Within r2SCAN, the Co20V3B6(100) surface (space group Fm-3m, no. 225) (B termination above 2 V and, on the other side, 4 Co termination above 4 Co and VCo4B4) is found to have an average surface energy of 2.90 J/m^2 and an isotropic part of the mean tensile surface stress of 1.2 N/m.